DFT results

The (010) surface of WRhPt (Imm2) (9.7 Å film) was studied in PBEsol, where its average DOS within approximately ±0.2 eV of the Fermi level equals 1.079 states/eV per atom.
hexagonal TaRh3 (P63/mmc) was studied in r²SCAN+SOC, where its average DOS within approximately ±0.2 eV of the Fermi level equals 0.651 states/eV per atom.